First-principles data

Within optB88-vdW//rev-vdW-DF2, the surface reaction AlI(a) → Al(a) + I(a) over Al/Co-terminated CoAl(110) precovered by O at 6.6 per nm² (0.91 nm² cell) (remark: this method puts whole depositions too far uphill) is found to have a reaction energy (each species adsorbed separately) of 0.40 eV. Within RPBE//rev-vdW-DF2, the reaction Si(CH3)(CHCH2)* → SiCH3* + CH2CH* on Al/Cu-terminated η2-CuAl(001) (axes b < c < a) (remark: not checked against measurements) is found to have a reaction energy (each species adsorbed separately) of 0.13 eV. the surface reaction CH$_2$CHCCH_ads → CHCHCCH_ads + H_ads on single-crystal Ir(100) was studied in RPBE//rev-vdW-DF2 (remark: not checked against measurements), where its reaction energy (each species adsorbed separately) equals -0.21 eV. Within RPBE//rev-vdW-DF2, the elementary step CH$_3$CH$_2$OH* → CH$_2$CH$_2$OH* + H* on F-covered Ru(0001) with 11.8 preadsorbed F atoms per nm² (1.02 nm² cell) (remark: not checked against measurements) is found to have a reaction energy (each species adsorbed separately) of 2.18 eV. Within optB88-vdW//rev-vdW-DF2, the reaction Ta((CH3)3CN)(N(CH3)2)N* + H* → Ta((CH3)3CN)N* + HN(CH3)2* on N-terminated ε-TaN(10-11) (remark: this method puts whole depositions too far uphill) is found to have a reaction energy (each species adsorbed separately) of 0.99 eV. H atom transfer from adsorbed CH$_3$CC to the Al-terminated Ni$_2$Al$_3$(10$\bar{1}$1) surface, leaving CH$_2$CC* was studied in RPBE//rev-vdW-DF2 (remark: not checked against measurements), where its reaction energy (each species adsorbed separately) equals 0.10 eV. Within optB88-vdW//rev-vdW-DF2, Al(CH$_3$)$_3$Cl* splitting into Al(CH$_3$)$_2$Cl* and CH$_3$* on the (110) facet of D0₂₃-ZrAl$_3$, Al-terminated (remark: this method puts whole depositions too far uphill) is found to have a reaction energy (each species adsorbed separately) of -0.58 eV. Within r2SCAN+rVV10//rev-vdW-DF2, the surface reaction cyclo[CH$_2$CH$_2$CH$_2$CH$_2$CH$_2$CH$_2$](ads) → cyclo[CH$_2$CH$_2$CH$_2$CH$_2$CH$_2$CH](ads) + H(ads) on Ti$_5$Si$_3$(0001) with mixed Si/Ti termination (remark: not checked against measurements; run without spin, with rev-vdW-DF2's change with spin added; the program warned about an electronic state) is found to have a reaction energy (each species adsorbed separately) of -1.91 eV. Within optB88-vdW//rev-vdW-DF2, the reaction step from Al(CH3)3* and RhCl(PF3)2* to Al(CH3)3Cl* and Rh(PF3)2* on the Rh(100) facet (remark: this method puts whole depositions too far uphill; a bond is so stretched that an adsorbate may be little more than its pieces; a ligand is bound by another atom than usual) is found to have a reaction energy (each species adsorbed separately) of 0.93 eV. Within HSE06-D3(BJ)//r2SCAN+rVV10, the ligand transfer F* + Si(CH3)4 → CH3* + SiF(CH3)3, which hands CH3 to a top Pb atom (originally bonded to 7 F) on (111) face of β-PbF$_2$ (1.35 nm² cell) (remark: not checked against measurements; a surface atom is also pulled from its site; may include a rearrangement of the surface) is found to have a reaction energy (from the separated reactants to the separated products) of 0.77 eV, a reaction energy (from the separated reactants to the adsorbed products, before desorption) of 0.09 eV and a desorption energy of the gaseous product of 0.68 eV. the reaction cyclo[C(CH3)(SiH)CHCHCHCH]* → cyclo[C(CH3)(Si)CHCHCHCH]* + H* on Sc/Si-terminated ScSi(010) (axes c < a < b) was studied in r2SCAN+rVV10//rev-vdW-DF2 (remark: not checked against measurements), where its reaction energy (each species adsorbed separately) equals -0.18 eV. Within PBE0-D3(BJ) on r2SCAN+rVV10 geometries, the reaction In-O + H2S → In-SH + H-O of one molecule with one In-O bond in InGaZnO$_4$ in non-crystalline form (at one 2.23 Å bond picked for a low transition state, with the attacked In bonded to 6 O, and the leaving O to 1 Ga, 2 Zn and 1 In at angles of 95°, 123° and 126° to the bond) (remark: the same calculation in r2SCAN+rVV10 missed its lab check on reaction energies; a learned potential made the glass; other bonds change too; the search is unsure in glasses with a metal; the molecule falls apart with no barrier) is found to have a reaction energy (from the free gas and the empty glass, negative if favourable) of -0.06 eV. Within rev-vdW-DF2, the splitting of CH$_2$NH$_2$* into CH$_2$* and NH$_2$* on the Mo$_5$Si$_3$(110) surface with silicon as the outermost layer (remark: not checked against measurements) is found to have a reaction energy (each species adsorbed separately) of -0.92 eV. The reaction O-H* + O-Ti(NMe2)3* → (O)2Ti(NMe2)2* + HNMe2 (later ligand exchange; following O-H* + Ti(NMe2)4 → O-Ti(NMe2)3* + HNMe2; the grafted Ti is bonded to one O and one OH of the surface) on hydroxylated hexagonal-phase La$_2$O$_3$ (0001) (OH coverage = 10.0 nm⁻²) (1.20 nm² cell) was studied in rev-vdW-DF2//r2SCAN+rVV10 (remark: not checked against measurements; other bonds change too), where its reaction energy (to the separated products) equals -0.07 eV. Within rev-vdW-DF2//r2SCAN+rVV10, the ligand transfer F* + Al(CH3)3 → CH3* + AlF(CH3)2, which hands CH3 to the added Zn atom (originally bonded to 5 F) on ZnF$_2$(110) carrying one additional ZnF$_2$ formula unit (1.65 nm² cell) (remark: not checked against measurements; a surface atom is also pulled from its site) is found to have a reaction energy (from the separated reactants to the separated products) of -1.15 eV, a reaction energy (from the separated reactants to the adsorbed products, before desorption) of -2.88 eV and a desorption energy of the gaseous product of 1.73 eV. Within rev-vdW-DF2, the dissociation of adsorbed CH$_3$OH into adsorbed CH$_3$O and H on CO-precovered Mo(110) (12.5 CO per nm²) (1.12 nm² cell) (remark: not checked against measurements) is found to have a reaction energy (each species adsorbed separately) of -1.00 eV. C$_2$H$_4$_ad → 2 CH$_2$_ad on Al/Ru-terminated RuAl(110) was studied in optB88-vdW//rev-vdW-DF2 (remark: not checked against measurements), where its reaction energy (each species adsorbed separately) equals 0.33 eV. Within rev-vdW-DF2, the reaction SiHCl3* → SiHCl2* + Cl* on Si-terminated PtSi(011) (axes b < a < c) precovered with 3.8 CH2CHCH2 per nm² (1.58 nm² cell) (remark: not checked against measurements) is found to have a reaction energy (each species adsorbed separately) of -0.78 eV. Within r2SCAN+rVV10, the reaction AsH2C(CH3)3(g) → AsHC(CH3)3* + H* (dissociative adsorption) at the two atoms of one dimer (bare As and bare As) on bare AlAs (001) slab with a c(4×4)β surface reconstruction (the dimer is the middle one of its block, 1.28 nm² cell) (remark: not checked against measurements; other bonds change too) is found to have a reaction energy (from the separated reactants to the product) of 0.77 eV. Within rev-vdW-DF2, the surface reaction CH$_3$CHCHN(CH$_3$)CH$_3$(a) → N(CH$_3$)$_2$(a) + CH$_3$CHCH(a) on NiSi(010) terminated by both Ni and Si atoms (cell with b < a < c) (remark: not checked against measurements) is found to have a reaction energy (each species adsorbed separately) of -0.52 eV. The reaction Si-H + HBr → Si-Br + H2 of one molecule with one Si-H bond in a-Si:H with 10 at.% H (H$_{12}$Si$_{108}$ model) (lowest found in a search over such bonds) was studied in r2SCAN on r2SCAN+rVV10 geometries (remark: the same calculation in r2SCAN+rVV10 missed its lab check on reaction energies; a learned potential made the glass; some cells of the glass have a lower form), where its reaction energy (from the free gas and the empty glass, with the by-product removed to the gas, negative if favourable) equals -0.75 eV. The etch step (*Ge)(*GeH)2GeBr + Br2(g) → (*Ge)(*GeH)GeBr2 + *GeHBr (Br2 breaking the Ge-Ge chain bond) on Ge(110) covered by 1 ML H (one per top Ge atom) (1.36 nm² cell) was studied in rev-vdW-DF2//r2SCAN+rVV10 (remark: not checked against measurements), where its reaction energy (from the separated reactants to the product, at the best site found) equals -0.18 eV. The reaction Ga-O + HCl → Ga-Cl + H-O of one molecule with one Ga-O bond in Ga$_2$O$_3$ in non-crystalline form (at one 1.85 Å bond picked as typical, with the attacked Ga bonded to 4 O, and the leaving O to 3 Ga at angles of 113° and 130° to the bond) was studied in r2SCAN on r2SCAN+rVV10 geometries (remark: the same calculation in r2SCAN+rVV10 missed its lab check on reaction energies; a learned potential made the glass; other bonds change too; the search is unsure in glasses with a metal; the molecule falls apart with no barrier; the attacked bond doesn't fully break; includes a lasting rearrangement of the glass), where its reaction energy (from the free gas and the empty glass, negative if favourable) equals 0.67 eV. The reaction Si-Si + HBr → Si-Br + H-Si of one molecule with one Si-Si bond in amorphous SiC:H with a hydrogen content of 42 at.% (simulation cell Si$_{40}$C$_{44}$H$_{60}$) (at one 2.31 Å bond picked as typical, with the attacked Si bonded to 1 H, 2 C and 1 Si, and the leaving Si to 2 C and 2 Si at angles of 103°, 113° and 114° to the bond) was studied in PBE0-D3(BJ) on r2SCAN+rVV10 geometries (remark: the same calculation in r2SCAN+rVV10 missed its lab check on reaction energies; the glass is a bond-switching model), where its reaction energy (from the free gas and the empty glass, negative if favourable) equals 0.60 eV.